DFT results

HSE06 hybrid DFT gives Be at the Ga position next to Mg at the Ga position in α-gallium nitride (charge -1, spin 1/2, about C1 symmetry, nucleus: N with 1 Be at 1.83 Å and 3 Ga at 1.94 to 1.96 Å, 2.79 Å from the atom with the most spin) a ¹⁴N isotropic hyperfine coupling constant of 13.6 MHz, a dipolar hyperfine coupling T of ¹⁴N (A∥ = A_iso + 2T) of 5.52 MHz, a ∫(ρ↑ − ρ↓) dV over the atom's Voronoi cell of 0.105 electrons, a s contribution to the site's PAW-sphere spin magnetisation of 0.006 electrons and a spin-up minus spin-down p occupation in the atom's PAW sphere of 0.076 electrons.
HSE06 hybrid DFT gives B at the Al position next to Zr at the Al position in 2H-aluminum nitride (charge -1, spin 1, about Cs symmetry, nucleus: N with 1 B at 1.45 Å, 2 Al at 1.91 Å and 1 Zr at 2.13 Å, 2.13 Å from the atom with the most spin) (remark: sensitive to the k-mesh) a ¹⁴N isotropic hyperfine coupling constant of 9.61 MHz, a dipolar hyperfine coupling T of ¹⁴N (A∥ = A_iso + 2T) of 1.22 MHz, a ∫(ρ↑ − ρ↓) dV over the atom's Voronoi cell of 0.080 electrons, a s contribution to the site's PAW-sphere spin magnetisation of 0.006 electrons and a spin-up minus spin-down p occupation in the atom's PAW sphere of 0.017 electrons.
r2SCAN on HSE06 geometries gives Mg on Si's site next to interstitial O in beta-Si3N4 in P63/m (charge -1, spin 1/2, about Cs symmetry, nucleus: N with 2 Si at 1.64 to 1.66 Å and 1 Mg at 1.92 Å, 2.75 Å from the atom with the most spin, mean of 2 alike) (remark: in a test radical the isotropic part was over 25% off the all-electron value) a ¹⁴N isotropic hyperfine coupling constant of 1.50 MHz and a dipolar hyperfine coupling T of ¹⁴N (A∥ = A_iso + 2T) of 1.79 MHz.
PBEsol on HSE06 geometries predicts that Al on B's site next to C on B's site in h-BN in P63/mmc (at the measured lattice, charge 0, spin 1/2, about C1 symmetry, nucleus: N with 1 C at 1.43 Å and 2 B at 1.45 to 1.49 Å, 1.43 Å from the atom with the most spin) has a ¹⁴N isotropic hyperfine coupling constant of -3.25 MHz, a dipolar hyperfine coupling T of ¹⁴N (A∥ = A_iso + 2T) of 0.93 MHz, a quadrupolar coupling constant CQ for nitrogen-14 of 2.28 MHz and a ∫(ρ↑ − ρ↓) dV over the atom's Voronoi cell of 0.025 electrons.